Simulation summary

Within DFT-PBEsol, MoSi2-type Au2Al (I4/mmm) is found to have an elastic constant C13 of 142.7 GPa, an elastic constant C33 of 218.9 GPa, an elastic constant C44 of 49.47 GPa and a Poisson's ratio (Hill average) of 0.407. Within DFT-PBEsol, Ba4SSe3 (R-3m) is found to have an elastic constant C13 of 31.00 GPa, an elastic constant C33 of 63.04 GPa, an elastic constant C44 of 32.43 GPa, a Poisson's ratio (Hill average) of 0.263, a longitudinal speed of sound in a polycrystal of 3.837 km/s and a transverse speed of sound in a polycrystal of 2.176 km/s. InSbCl6 (No. 149) was studied in BEEF-vdW, where its elastic constant C13 equals 3.45 GPa, its elastic constant C33 equals 17.48 GPa, its elastic constant C44 equals 1.81 GPa and its Poisson's ratio (Hill average) equals 0.333. HfZrMoRh (No. 99) was studied in DFT-PBEsol, where its elastic constant C13 equals 122.3 GPa, its elastic constant C33 equals 292.2 GPa, its elastic constant C44 equals 63.21 GPa, its Drude plasma energy (mean over directions) equals 4.594 eV, its Drude plasma energy (in the basal plane) equals 4.752 eV and its Drude plasma energy (along c) equals 4.261 eV. Within DFT-PBEsol, TlLaTe2 (No. 160) is found to have an elastic constant C13 of 24.85 GPa, an elastic constant C33 of 48.71 GPa, an elastic constant C44 of 17.44 GPa, a Poisson's ratio (Hill average) of 0.309, a longitudinal speed of sound in a polycrystal of 2.714 km/s and a transverse speed of sound in a polycrystal of 1.426 km/s. Nb2Mn3Si (No. 166) was studied in DFT-PBEsol, where its elastic constant C13 equals 150.7 GPa, its elastic constant C33 equals 413.9 GPa, its elastic constant C44 equals 110.5 GPa, its largest spin moment on one atom equals 0.988 μB, its Poisson's ratio (Hill average) equals 0.306 and its longitudinal speed of sound in a polycrystal equals 6.859 km/s. TaPd (No. 129) was studied in DFT (r2SCAN), where its elastic constant C13 equals 173.9 GPa, its elastic constant C33 equals 293.9 GPa, its elastic constant C44 equals 118.2 GPa and its Poisson's ratio (Hill average) equals 0.353. Within DFT-PBEsol, CdZnSnSe4 (No. 82) is found to have an elastic constant C13 of 26.72 GPa, an elastic constant C33 of 48.96 GPa, an elastic constant C44 of 25.91 GPa, a Poisson's ratio (Hill average) of 0.270, a longitudinal speed of sound in a polycrystal of 3.250 km/s and a transverse speed of sound in a polycrystal of 1.824 km/s. Within DFT-PBEsol, CsLiCdO2 (P3m1) is found to have an elastic constant C13 of 49.80 GPa, an elastic constant C33 of 114.1 GPa, an elastic constant C44 of 26.74 GPa, a Poisson's ratio (Hill average) of 0.311, a longitudinal speed of sound in a polycrystal of 4.063 km/s and a transverse speed of sound in a polycrystal of 2.127 km/s. Within DFT-PBEsol, LiBeP (No. 166) is found to have an elastic constant C13 of 26.71 GPa, an elastic constant C33 of 118.0 GPa, an elastic constant C44 of 46.94 GPa, a Poisson's ratio (Hill average) of 0.184, a longitudinal speed of sound in a polycrystal of 8.452 km/s and a transverse speed of sound in a polycrystal of 5.259 km/s. Rb2CdF4 (No. 139) was studied in DFT (LDA), where its elastic constant C13 equals 33.49 GPa, its elastic constant C33 equals 100.8 GPa, its elastic constant C44 equals 11.38 GPa, its Poisson's ratio (Hill average) equals 0.346, its longitudinal speed of sound in a polycrystal equals 4.085 km/s and its transverse speed of sound in a polycrystal equals 1.982 km/s. AgCuAl (P-6m2) was studied in DFT-PBEsol, where its elastic constant C13 equals 61.40 GPa, its elastic constant C33 equals 230.2 GPa, its elastic constant C44 equals 29.27 GPa, its Poisson's ratio (Hill average) equals 0.327, its longitudinal speed of sound in a polycrystal equals 4.961 km/s and its transverse speed of sound in a polycrystal equals 2.517 km/s.